DFT results

Ti2MoWCo6Pt6 [I-42m, no. 121]; DFT-r2SCAN; density of states within about 0.4 eV of the Fermi level 0.668 states/eV per atom; spin polarisation near the Fermi level -28.46 %; largest spin moment on one atom 1.825 μB
Ga2AlB2P5 [Cm, no. 8]; DFT-PBEsol; formation energy -0.29 eV per atom
Ti2Ni9Zn [P4/mmm, no. 123], neutral vacancy on the Ti sublattice, 48-atom cell; DFT-PBEsol (remark: doubtful); density of states within about 0.4 eV of the Fermi level 0.979 states/eV per atom; net spin moment of the cell 6.866 μB; largest spin moment on one atom 0.380 μB
CaMg14Hf [P4/mmm, no. 123], neutral vacancy on the Mg sublattice (site 5 of 5), 32-atom cell; DFT-PBEsol; density of states within about 0.4 eV of the Fermi level 0.586 states/eV per atom